First-principles data

* cubic YPt4Sn12 (No. 204): r2SCAN ħω_p (intraband, unscreened) 3.37 eV, lowest plasmon energy 14.47 eV, LSPR quality factor −ε′/ε″ (λ = 633 nm) 0.05, solar absorptance of an opaque sample 35 %, light transmittance τv of a 10 nm layer 17 %, ⟨ε2^inter⟩ (800–2500 nm) 52